First-principles data

[DFT (r2SCAN)] ZrSiAs (space group Pnma): mean Bader effective charge QB of Zr = 1.60 e, mean Bader effective charge QB of Si = -0.45 e, mean Bader effective charge QB of As = -1.15 e
[DFT (r2SCAN)] La5Cu2Ga5 (space group C2/m): plasma energy = 2.54 eV, Fermi-surface rms average of vF = 2.84 ×10⁵ m/s, ρ0 × λ = 23.1 ×10⁻¹⁶ Ω m², plasma frequency along the direction where it is lowest = 1.82 eV, maximum plasma frequency = 3.21 eV, product of bulk resistivity and mean free path (ρ0λ) along the optimal axis = 15.1 ×10⁻¹⁶ Ω m²
[DFT (r2SCAN)] SmCoIn5 (space group P4/mmm): mean Bader effective charge QB of Sm = 1.27 e, mean Bader effective charge QB of Co = -0.49 e, mean Bader effective charge QB of In = -0.16 e
[DFT (r2SCAN)] MgNi2Zn3 (space group P6/mmm): mean Bader effective charge QB of Mg = 1.58 e, mean Bader effective charge QB of Ni = -0.67 e, mean Bader effective charge QB of Zn = -0.08 e
[DFT (r2SCAN)] BaMg9Ga3 (space group C2/m): color coordinate L* = 90, CIE a* = 0.00, yellowness (b*) = 0.00, CIELAB chroma = 0.00
[hybrid DFT (HSE06)] Li2GdTmF8 (space group I-4) (remark: 4f levels left out): calculated band gap Eg = 10.09 eV
[DFT (r2SCAN)] Y5HfAs6 (space group C2/m): mean Bader effective charge QB of Y = 1.80 e, mean Bader effective charge QB of Hf = 1.88 e, mean Bader effective charge QB of As = -1.81 e
[DFT (r2SCAN)] La2Ag3ZnAl4 (space group P-4m2): bulk elastic modulus = 82 GPa
[r²SCAN+rVV10] C14H14Cl2N2O4Zn (space group C2/c): mean Bader effective charge QB of N = -1.23 e, mean Bader effective charge QB of H = 0.27 e, mean Bader effective charge QB of Zn = 1.18 e, mean Bader effective charge QB of C = 0.27 e, mean Bader effective charge QB of O = -1.24 e, mean Bader effective charge QB of Cl = -0.69 e
[r²SCAN+rVV10] CsSrVS4 (space group P21/m): energy above hull (E_hull) = 0.0 meV per atom, E_coh = 4.47 eV/atom, ρ_calc = 3.34 g cm⁻³
[DFT (r2SCAN)] NiPdSe3 (space group P21/m): formation enthalpy = -0.23 eV/atom
[r²SCAN+rVV10] Rb2PaSnTe4 (space group P2/m): average volume per atom = 38.2 Å³ per atom
[r²SCAN+rVV10 shifted to the HSE06 gap] C12H26Cl2N6O12Pd (space group P-1): long-wavelength refractive index = 1.66, high-frequency dielectric constant = 2.77, n(589 nm) = 1.68, long-wavelength birefringence = 0.102, birefringence Δn at 589 nm = 0.113, constringence = 52
[hybrid DFT (HSE06)] NaPbBiO3 (space group P21/m): calculated band gap Eg = 3.11 eV
[DFT (r2SCAN)] DyGa3 (space group R-3m) (remark: metallic, and in good metals electrons carry most of the heat): electronic part of the thermal conductivity at 300 K derived from the electrical resistivity via the W–F law = 23 W m-1 K-1, ratio of bulk modulus to shear modulus = 1.57, longitudinal speed of sound = 4.20 km s⁻¹, transverse sound velocity = 2.46 km s⁻¹, average sound velocity = 2.73 km s⁻¹, ΘD = 305 K, κ_min = 0.72 W m-1 K-1
[DFT (r2SCAN)] Sc2Zr8O19 (space group P-4m2): principal component of the electric field gradient at the scandium site = -5.18 ×10²¹ V/m², asymmetry parameter of the electric field gradient at Sc = 0.68, size of the Sc NMR quadrupolar coupling CQ = 27.5 MHz, highest zero-field quadrupole resonance frequency of the Sc nuclei = 5.62 MHz